DFT results

VTa7C4 (Pm, no. 6)
functional: HSE
cell volume per atom: 13.4 Å3/atom

SnMgCl6 (P312, no. 149)
functional: WC
cell volume per atom: 22.8 Å3/atom

GaAl3Ba2Se8 (Pm, no. 6)
functional: GGA-PBEsol
cell volume per atom: 28.2 Å3/atom

Ru3V5 (P4/mmm, no. 123), +0.75% (001) biaxial strain
functional: GGA-PBEsol
cell volume per atom: 13.1 Å3/atom

ScAl5B2N8 (P3m1)
functional: GGA-PBEsol
cell volume per atom: 9.8 Å3/atom

InB4P3Sb2 (R3m, no. 160)
functional: rev-vdW-DF2
cell volume per atom: 16.8 Å3/atom

Al6Se5S (P3m1, no. 156), +3% (0001) biaxial strain
functional: rev-vdW-DF2
cell volume per atom: 25.5 Å3/atom

GaCdIr2 (Fm-3m, no. 225)
functional: HSE
cell volume per atom: 15.2 Å3/atom

Pt5CoFe (R3m, no. 160), +1% uniaxial strain parallel to [0001]
functional: EAM (force field)
cell volume per atom: 13.9 Å3/atom

InYCl6 (C2/c, no. 15)
functional: r2SCAN+D3(BJ)
cell volume per atom: 28.1 Å3/atom

Pd5Fe3 (Cmmm, no. 65), non-spin-polarized
functional: GGA-PBEsol
cell volume per atom: 13.0 Å3/atom

Ti5WCo4 (P4/mmm), at 10 GPa
functional: r²SCAN
cell volume per atom: 12.9 Å3/atom

TlY3 (Pm-3m, no. 221), -1.5% (111) biaxial strain
functional: r²SCAN
cell volume per atom: 28.1 Å3/atom

PbS2 (P42/nmc)
functional: rVV10
cell volume per atom: 27.0 Å3/atom

Sn2BAs (Cmcm, no. 63)
functional: PET-OMAD-S (machine-learned potential)
cell volume per atom: 19.8 Å3/atom

W2Nb5 (I4/mmm, no. 139)
functional: r²SCAN
cell volume per atom: 17.3 Å3/atom

Ni3Ir8 (C2/m, no. 12), -0.75% uniaxial strain parallel to [001]
functional: GGA-PBEsol
cell volume per atom: 13.1 Å3/atom

Sn2ZrO4 (P42/mbc)
functional: HSE
cell volume per atom: 17.5 Å3/atom

SrSiCl6 (Fm-3m)
functional: HSE
cell volume per atom: 33.0 Å3/atom

ScSeTe (P-1, no. 2)
functional: HSE
cell volume per atom: 26.6 Å3/atom

NbNa3S2Se2 (Cmm2, no. 35)
functional: r²SCAN
cell volume per atom: 42.8 Å3/atom

Zr6MnAu (Pmmm)
functional: GGA-PBEsol
cell volume per atom: 19.8 Å3/atom

BaCaCu4O6 (P21/m)
functional: GGA-PBEsol
cell volume per atom: 13.8 Å3/atom

CoZrGe (Pnma, no. 62), -2% uniaxial strain parallel to [010]
functional: PET-OMAD-S (machine-learned potential)
cell volume per atom: 14.9 Å3/atom